DFT results

r²SCAN+rVV10 gives SrSn3Se4 in Pm a net spin moment of 0.0 μB per atom. As measured, MnAu4 (I4/m) has a saturation moment per atom of 0.83 μB (Ni4Mo type, 0 K, ordered state). r2SCAN meta-GGA predicts that tetragonal MnAu₄ in I4/m, No. 87 has a net spin moment of 0.9 μB per atom. r2SCAN meta-GGA gives double hexagonal close-packed La a net spin moment of 0.0 μB per atom. r2SCAN meta-GGA predicts that trigonal Li₄MgSi in P3̄m1, No. 164 has a net spin moment of 0.0 μB per atom. r2SCAN meta-GGA predicts that Sc2Ni3Ge5 in Cmc21 has a net spin moment of 0.0 μB per atom. r2SCAN meta-GGA gives rhombohedral Ca₃Ni₈Pt in R3̄m, No. 166 (remark: the magnetic order is undecided) a net spin moment of 0.3 μB per atom. r²SCAN+rVV10 gives YTe3 in Cmcm a net spin moment of 0.0 μB per atom. r²SCAN+rVV10 predicts that monoclinic Cs₃PbSb₃ in Cm, No. 8 has a net spin moment of 0.0 μB per atom. r²SCAN+rVV10 gives cubic Ce₃TlO in Pm3̄m, No. 221 (remark: the magnetic order is undecided) a net spin moment of 0.0 μB per atom. HSE06 hybrid DFT predicts that trigonal BaZn₇O₈ in P3m1, No. 156 has a net spin moment of 0.0 μB per atom. r²SCAN+U predicts that trigonal Ba₃NiTa₂O₉ in P3̄m1, No. 164 has a net spin moment of 0.0 μB per atom. r²SCAN+rVV10 predicts that monoclinic AgCl₂ in C2/m, No. 12 has a net spin moment of 0.0 μB per atom. HSE06+D3 predicts that hexagonal VW₁₇Se₃₆ in P6̄m2, No. 187 has a net spin moment of 0.0 μB per atom. r²SCAN+rVV10 predicts that cubic Na₂Sn₂Se₃ in I2₁3, No. 199 has a net spin moment of 0.0 μB per atom. r²SCAN+rVV10 predicts that trigonal Si₃Te₂S in P3̄m1, No. 164 has a net spin moment of 0.0 μB per atom. r2SCAN meta-GGA predicts that cubic Ac₃Ag₃Bi₄ in I4̄3d, No. 220 has a net spin moment of 0.0 μB per atom. r2SCAN meta-GGA gives rhombohedral La₂OSeF₂ in R3̄m, No. 166 a net spin moment of 0.0 μB per atom. r2SCAN meta-GGA gives triclinic Zr₄SnSi₇ in P1̄, No. 2 a net spin moment of 0.0 μB per atom. r2SCAN meta-GGA predicts that orthorhombic GdRhIn₂ in Cmcm, No. 63 has a net spin moment of 1.9 μB per atom. r2SCAN meta-GGA gives Ba7MnRu16O48 in P31m (remark: the magnetic order is undecided) a net spin moment of 0.1 μB per atom. r²SCANh gives orthorhombic Ga₂VO₄ in Imma, No. 74 a net spin moment of 0.0 μB per atom. HSE06 hybrid DFT predicts that magnesite (MgCO₃) in R3̄c, No. 167 has a net spin moment of 0.0 μB per atom. r2SCAN meta-GGA gives orthorhombic CaPtCd in Pnma, No. 62 a net spin moment of 0.0 μB per atom. r2SCAN meta-GGA gives monoclinic Cu₂In₂Te₃S in C2, No. 5 a net spin moment of 0.0 μB per atom.